According to r²SCAN+rVV10, a surface Zn atom (bonded to 2 O and F, and to F of the adsorbate; 2.7 Å below the adsorbate-free surface's top heavy atom) beside reacted F2 (split into 2 × F (on Zn)) on fluorinated wurtzite ZnO(10-10), with 11.9 F per nm² (coverage 0.75 per nm²) (remark: the surface is metastable, as it has a lower form; other products may be lower) has a shortest Zn–O bond of 1.92 Å, a maximum Zn–O bond length of 1.95 Å, a length of the Zn–F bond of 2.04 Å and a Zn–F bond length to the adsorbate of 2.04 Å.